1. alpha-quartz SiO2, complex of a native oxygen interstitial and a native oxygen interstitial, charge 0, C1 symmetry, local vibrational mode: the only one, mainly a stretch of O-O: r2SCAN meta-GGA mode kinetic energy fraction on one of the two defect O atoms 0.50, mode kinetic energy fraction on the second of the defect's two O atoms 0.50, angle of the mode eigenvector to the crystallographic c axis at one of the defect's two oxygen atoms 50 deg
2. clean Cu(111) vs. SiOCH modelled as methylated a-SiO2 with 2.8 Si-CH3/nm² and 1.4 OH/nm², initial uptake of SiH3(NSi2H6) with no inhibitor, precursor partial pressure 10 Pa: transition-state theory on rev-vdW-DF2//r2SCAN+rVV10 (no better than guessing on published processes) (remark: this method missed its lab check on sticking probabilities; first steps on ideal surfaces, not a film's selectivity; one patch of a glass that a learned potential made; the slab may have a lower form; this approach missed its lab check on selectivity; uptake on Cu(111) may be too high) log10 of the relative uptake rate on Cu(111) versus SiOCH at 150 °C 10.4, log10 of the relative uptake rate on Cu(111) versus SiOCH at 250 °C 9.1, log10 of the relative uptake rate on Cu(111) versus SiOCH at 350 °C 7.7